Simulation summary

Within r²SCAN, CuCdVO4 [Cmcm] is found to have an energy separation between the two highest valence bands of 0.06 eV.
Within r2SCAN+rVV10, Ba2Cd2Sb3 [C2/m] is found to have an energy separation between the two highest valence bands of 0.30 eV.
Within r²SCAN, Bi14WO24 [P1] is found to have an energy separation between the two highest valence bands of 0.01 eV.
LiMoS2 [P-1] was studied in r²SCAN, where its energy separation between the two highest valence bands equals 0.11 eV.
Within r2SCAN+rVV10, LiTl2PaTe4 [P2/m] is found to have an energy separation between the two highest valence bands of 0.48 eV.
Within r²SCAN, K2LiPO4 [C2/m] is found to have an energy separation between the two highest valence bands of 0.06 eV.
Within r²SCAN, Ba3Ga2SnO8 [P-3m1] is found to have an energy separation between the two highest valence bands of 0.00 eV.
Within r²SCAN, CaSn(OH)2Br2 [P3m1] is found to have an energy separation between the two highest valence bands of 1.80 eV.
Within r²SCAN, LaZnAsO [R-3m] is found to have an energy separation between the two highest valence bands of 0.00 eV.
Within r²SCAN, SrCa3S4 [Cmmm] is found to have an energy separation between the two highest valence bands of 0.00 eV.
GeSi [P21] was studied in r²SCAN, where its energy separation between the two highest valence bands equals 0.01 eV.
Sc2O2Se [P-3m1] was studied in r²SCAN, where its energy separation between the two highest valence bands equals 0.00 eV.
LiAlOS [Pmc21] was studied in r²SCAN, where its energy separation between the two highest valence bands equals 0.00 eV.
Within r2SCAN+rVV10, Cs4As2S5 [Cm] is found to have an energy separation between the two highest valence bands of 0.16 eV.
Within r2SCAN+rVV10, SrSn2Se3 [Pmc21] is found to have an energy separation between the two highest valence bands of 0.32 eV.
Within r2SCAN+rVV10, C6H12N2O8S3Zn [P21] is found to have an energy separation between the two highest valence bands of 0.00 eV.